{"compound": "K2Ce(PO4)2", "space_group": "I41/amd", "method": "vdW-DF-cx", "ΔH_f [eV atom⁻¹]": -2.64}
{"compound": "cotunnite-type SnCl2", "space_group": "Pnma", "system": "on the r2SCAN+rVV10 structure", "method": "RPA", "remark": "from white Sn", "ΔH_f [eV atom⁻¹]": -1.13, "experiment": "formation enthalpy = -325 kJ/mol, or -1.12 eV/atom (298 K)"}